Computed values

Q: What does GGA-PBEsol give for As2 Bi3 Ga1 In4 (R3m)?
A: The min. optical phonon freq. at Γ (imag. as negative) is 18.69 1/cm.

Q: What does r²SCAN give for triclinic CaGe2O5 (-2% (100) biaxial strain) (remark: doubtful: two programs disagree under PBEsol)?
A: The strain energy is 8.899 meV/atom.

Task: estimate the WC result for Al1 In3 O8 Zn2 (R-3m).
Answer: calculated minimum direct band gap 1.669 eV

Task: estimate the rMS-RPBEl result for SrAgCuGe2 (I-4m2).
Answer: mean atomic volume 20 Å3/atom

Task: estimate the GGA-PBEsol result for Br2 Ca1 Cl1 Sb1 Sr2 (P4/mmm) (remark: doubtful: the cell and its end members may not have kept one structure).
Answer: ΔH_mix relative to Sr2CaSbBr3 (P4/mmm) and Sr2CaSbCl3 (P4/mmm) 1.454 meV/atom

Q: What does GGA-PBEsol give for Mg2 S3 Se3 Zn4 (P2/m)?
A: The min. optical phonon freq. at Γ (imag. as negative) is -125.0 1/cm.

Q: What does r²SCAN give for Ba1 O1 Sb2 Sr3 (I4mm)?
A: The heat of formation is -1.8 eV per atom.

Task: estimate the GGA-PBEsol result for AuInTe2 (P-4m2).
Answer: B0 50 GPa